Calculated properties

## cubic ordered Sn0.375Ge0.625 (P-43m, no. 215)
SevenNet-l3i5 (machine-learned potential) results
ΔH_mix from the Fd-3m end members Ge and Sn: 12.53 meV per atom